Calculated properties

Sc6SeO12 (R-3, no. 148) by the study of doping limits (r2SCAN, against HSE06's band edges) => n-type doping limit below the conduction-band bottom 1.75 eV, p-type doping limit above the valence-band top 0.96 eV
RbMgBi (P4/nmm, no. 129) by r2SCAN+rVV10 => mean surface energy of the equilibrium shape 0.33 J/m², share of the equilibrium shape on its main form of face 50 %, flatness of the equilibrium shape 2.53, elongation of the equilibrium shape 1, sphericity of the equilibrium shape 0.81, formation energy of a 5 nm particle -0.510 eV per atom
Hf2CuZnGe2 (P42/mmc, no. 131) by r2SCAN meta-GGA => density 10.72 g/cm³, energy above competing phases -20 meV/atom, cohesive energy 4.84 eV/atom, states at Fermi level 0.22 per eV per atom
K2SeS4 (P-1) by HSE06+D3 => volume 27.0 Å³ per atom
Zr5Cd2B8 (P-3m1, no. 164) by r2SCAN meta-GGA => shear modulus 97 GPa, Young's modulus 243 GPa
LaWO4 (Cmcm, no. 63), NM calculation by r2SCAN meta-GGA => volume 13.8 Å³ per atom
Hf3(BO3)4 (I-43d, no. 220) by r2SCAN meta-GGA => hole self-trapping energy 0.89 eV, depth of the self-trapped hole's level 2.44 eV
Mg8Hg7RuSe8S7Cl (Cm, no. 8) by r2SCAN+rVV10 => density 5.26 g/cm³, energy above competing phases 213 meV/atom, cohesive energy 3.03 eV/atom
La5InN4 (P63/mmc, no. 194) by r2SCAN, harmonic => lowest optical phonon at Γ (negative if imaginary) by r2SCAN 18 cm⁻¹, highest phonon at Γ without the LO shift by r2SCAN 436 cm⁻¹, lowest phonon among the waves that double the cell (negative if imaginary) by r2SCAN -42 cm⁻¹, most imaginary phonon (negative, or 0 if there is none) by r2SCAN -42 cm⁻¹, top of the phonon spectrum by r2SCAN 436 cm⁻¹
TiVO4(OH) (P21/c, no. 14) by r2SCAN+U => density 3.17 g/cm³, energy above competing phases 6 meV/atom
Cs2TcO3F3 (P63mc, no. 186) by derived from HSE06, and from the study of self-trapping (r2SCAN+rVV10, with the carrier's self-interaction removed) => calculated band gap less the depth of the self-trapped hole's level 1.87 eV
Cs2Ni5Mn2Al2O14 (P-1) by r2SCAN+U+rVV10 => shear modulus 37 GPa, Young's modulus 96 GPa